{"compound": "monoclinic Ti₃V₂N₄", "space_group": "C2/m", "system": "pressurized to 4 GPa", "method": "PET-OMAD-S (machine-learned potential)", "bulk modulus [GPa]": 259}
{"compound": "rhombohedral Hf₂GaAl₃", "space_group": "R3̄m", "method": "DFT-PBEsol", "bulk modulus [GPa]": 125}
{"compound": "monoclinic Ga₂Al₂PSb₃", "space_group": "C2", "method": "MACE-MPA-0 (machine-learned potential)", "bulk modulus [GPa]": 56}
{"compound": "trigonal In₃Au₂Co₂Sb₃", "space_group": "P3m1", "method": "DFT-PBEsol", "bulk modulus [GPa]": 95}
{"compound": "trigonal RaAs₂O₆", "space_group": "P3̄1m", "method": "PET-MAD-S 1.6 (machine-learned potential)", "bulk modulus [GPa]": 107}
{"compound": "orthorhombic ScPtAu₇", "space_group": "Imm2", "method": "SevenNet-0 (machine-learned potential)", "bulk modulus [GPa]": 132}
{"compound": "rhombohedral Mg₂ZrGeO₆", "space_group": "R3", "method": "DFT (r2SCAN)", "bulk modulus [GPa]": 193}
{"compound": "tetragonal Pt₄Cu₃Al", "space_group": "I4/mmm", "method": "EAM (force field)", "remark": "doubtful: it relaxed to a cell whose proportions differ from the given one's by over 8%", "bulk modulus [GPa]": 193}
{"compound": "trigonal PbBi₂O₆", "space_group": "P3̄1m", "system": "in the unit cell of CaBi₂O₆", "method": "DFT-PBEsol", "bulk modulus [GPa]": 117}
{"compound": "orthorhombic TiZrCr", "space_group": "Imma", "method": "MACE-MPA-0 (machine-learned potential)", "bulk modulus [GPa]": 124}
{"compound": "monoclinic Hf₂SnTe₆", "space_group": "C2/m", "method": "rVV10", "bulk modulus [GPa]": 29}
{"compound": "Co2IrAl4", "space_group": "R-3m", "system": "on the lattice of Co2NiAl4", "method": "DFT-PBEsol", "bulk modulus [GPa]": 205}